First-principles data

- CCHCHCC(a) → CHCHC(a) + C2(a) on the ruthenium (101̄5) surface: r2SCAN+rVV10//rev-vdW-DF2 (remark: not checked against measurements) ΔE of reaction with adsorbates at infinite separation -0.36 eV